First-principles data

NiFeO₂ (Fd3̄m) by DFT (r2SCAN) (remark: not the ground state; doubtful: it includes the strain energy of another functional's geometry) -> formation energy -1.15 eV/atom
NiCo₂Fe (C2/m) by DFT (LDA) (remark: doubtful: it includes the strain energy of another functional's geometry) -> formation energy 0.08 eV/atom
Ru₂LaKO₆ (P4/mmm) by vdW-DF-cx (remark: doubtful: it includes the strain energy of another functional's geometry) -> formation energy -1.97 eV/atom
MnMg₄Ca (P6̄m2) by LAK (remark: doubtful: it includes the strain energy of another functional's geometry) -> formation energy 0.08 eV/atom
Pd₂Te₂SeS (P3m1), ordered, space group P3m1, 25% unlike pairs by DFT-PBE (remark: doubtful: it includes the strain energy of another functional's geometry) -> formation energy -0.20 eV/atom
In₄SSeTe₄ (C2/m) by SevenNet-l3i5 (machine-learned potential) (remark: doubtful: it includes the strain energy of another functional's geometry) -> formation energy -0.29 eV/atom
In₄P₃Sb (Amm2) by DFT-PBE -> formation energy -0.16 eV/atom
Ga2AlPAs2 (P3m1) by PBE+SOC (remark: doubtful: it includes the strain energy of another functional's geometry) -> formation energy -0.42 eV/atom
InGaAl4N6 (Cm) by DFT (r2SCAN) (remark: doubtful: it includes the strain energy of another functional's geometry) -> formation energy -1.21 eV/atom
Al₂TlKF₈ (Cmmm) by DFT-PBEsol -> formation energy -3.13 eV/atom
VTaC₂ (P6̄m2) by PET-OMAD-S (machine-learned potential) -> formation energy -0.49 eV/atom
W₄Se₅Te₃ (Pm) by PBE+D3(BJ) -> formation energy -0.36 eV/atom
Zr2Al (I4/mcm) by DFT-PBEsol -> formation energy -0.32 eV/atom
CuAl2 (P-3m1) by SevenNet-0 (machine-learned potential) -> formation energy -0.11 eV/atom [experimental value: CuAl2 (I4/mcm): formation enthalpy -9.75 kcal/mol, or -0.141 eV/atom (298 K)]
SnSi₄C₅ (R3m) by DFT-PBE -> formation energy 0.05 eV/atom
Ge₃Si₂C₃ (Amm2) by PW91 (remark: doubtful: it includes the strain energy of another functional's geometry) -> formation energy 0.67 eV/atom
GaInYN₃ (C2/m) by DFT-PBE (remark: doubtful: it includes the strain energy of another functional's geometry) -> formation energy -0.55 eV/atom
BiNbLi₂O₆ (R3) by PW91 (remark: doubtful: it includes the strain energy of another functional's geometry) -> formation energy -1.82 eV/atom
Ta₂LaKO₆ (P4/mmm) by DFT-PBEsol -> formation energy -2.90 eV/atom
GaAlAs2 (P3m1) by DFT-PBE -> formation energy -0.41 eV/atom
MgIn2SiO6 (P-6m2) by vdW-DF-C09 -> formation energy -2.10 eV/atom
YSc₄N₅ (R3̄m) by PET-MAD-S 1.6 (machine-learned potential) -> formation energy -2.14 eV/atom
Mg8SnSiGe2 (I4/mmm) by PET-OMat-S (machine-learned potential) -> formation energy -0.21 eV/atom
Hf₂Ba₂P₃I₃ (P6̄m2) by DFT-PBEsol -> formation energy -1.00 eV/atom